Computed values

crystal; space group; system; method; remark; substitution energy [eV]
Ti₅Co₄Pd; P4/mmm; Ru_Co (13-fold site), 1 in 16; BEEF-vdW; doubtful: it includes the strain energy of another functional's geometry; -0.62
D022 VPt₃; -; Hf_V, 1 in 9; r2SCAN-L; doubtful: it includes the strain energy of another functional's geometry; -2.01
ScPtGa; Pnma; Ta_Sc, 1 in 8; OFR2; doubtful: it includes the strain energy of another functional's geometry; 2.00
Ta2NbV2N5; P3m1; W substituting for V (site 1 of 2), 1 in 8; MACE-MPA-0 (machine-learned potential); -; 1.04
MgCd2S3; P3m1; Ga substituting for Cd (site 4 of 4), 1 in 12; PBEsol+D3(BJ); doubtful: it includes the strain energy of another functional's geometry; 0.83
AgInTe₂; Pna2₁; Cd_In, 1 in 8; r2SCAN+rVV10; doubtful: it includes the strain energy of another functional's geometry; 0.54
zinc-blende GaN; F4̄3m; W_Ga, 1 in 16; PET-OMat-S (machine-learned potential); -; 3.74
Zr₅AlC₂; P6̄m2; Sn_Al, 1 in 4; PET-MAD-S 1.6 (machine-learned potential); -; -0.72
Pb4SSeTe2; R-3m; As substituting for Se, 1 in 4; HSE; doubtful; 1.80
InGa₂P₂As; Pmm2; Si_As (next to 4 Ga), 1 in 4; GGA-PBEsol; -; 1.41
LaAuBi; P63/mmc; Pd substituting for Au, 1 in 12; r2SCAN+rVV10; -; -0.12
Hf3Te2; I4/mmm; In substituting for Hf (10-fold site), 1 in 15; rev-vdW-DF2; -; 0.86
chalcopyrite CdSnAs₂; -; Ru_Cd, 1 in 8; MS-PBEl; doubtful: it includes the strain energy of another functional's geometry; 1.18
Pt5PdCu6; P2/m; Ag substituting for Pt (next to 8 Cu and 4 Pt), 1 in 10; DFT-LDA; doubtful: it includes the strain energy of another functional's geometry; 0.22
V₂Mo₂Ge₃Si₅; Amm2; Ti_V (next to 3 Ge and 7 Si), 1 in 6; r2SCAN+rVV10; -; -0.10
La₅NS₄; C2/m; Gd_La (site 2 of 3), 1 in 15; HSE; doubtful: it includes the strain energy of another functional's geometry; 0.28
Al₅N₃O₃; Pmm2; F_O (2-fold site), 1 in 12; SevenNet-l3i5 (machine-learned potential); -; -0.17
ZrPd₆Bi; P4/mmm; Cd_Bi, 1 in 4; r2SCAN+SOC; doubtful: it includes the strain energy of another functional's geometry; -1.28
Sc₅SbSe₄; C2/m; Cl_Se (site 1 of 2), 1 in 12; MACE-MPA-0 (machine-learned potential); -; 0.77
TiAgZn₆; P4/mmm; Li_Zn (next to 2 Ag, 2 Ti and 8 Zn), 1 in 24; r²SCAN; -; -0.10
Mg3Ga13; Amm2; Zn substituting for Ga (site 3 of 7), 1 in 26; HSE; -; 0.06
Ga₃AlP₃Sb; Amm2; Sn_Al, 1 in 4; GGA-PBEsol; -; 1.46
RhPtGa4; P4/mmm; Al substituting for Ga, 1 in 16; r²SCAN; -; -0.47
Ca₂HfO₄; Pbam; Bi_Hf, 1 in 4; OFR2; doubtful: it includes the strain energy of another functional's geometry; 8.15
Ga₄AlAs₄Sb; R3m; Zn_Al, 1 in 4; PET-MAD-S 1.6 (machine-learned potential); -; 0.69
Ba₂PdAu₃Zn₄; P4̄m2; Ga_Au (4-fold site), 1 in 12; HSE; doubtful: it includes the strain energy of another functional's geometry; 0.57
In₂Ga₆P₇As; R3m; Sn_Ga (site 5 of 6), 1 in 18; optB86b-vdW; doubtful: it includes the strain energy of another functional's geometry; 1.50
WP2; C2/m; Sn substituting for P (8-fold site), 1 in 24; HSE; -; 1.89
Ag₄SnBi; F4̄3m; In_Bi, 1 in 4; GGA-PBEsol; -; -0.10
MgZnGaAl2; I4mm; Li substituting for Mg, 1 in 5; mBEEF; doubtful: it includes the strain energy of another functional's geometry; -0.25
4H-SiC; P63mc; Nb substituting for Si (site 1 of 2), 1 in 16; r²SCAN; -; 3.38
Ba2MgGa4Al3; C222; Pb substituting for Ga (site 3 of 3), 1 in 12; GGA-PBEsol; -; 0.27